Simulation summary

| formula | symmetry | theory | O p-orbital contribution to the top of the valence band [%] | Cu d-orbital contribution to the top of the valence band [%] |
|---|---|---|---|---|
| KNa4CuO3 | P4mm | r2SCAN meta-GGA | 47 | 50 |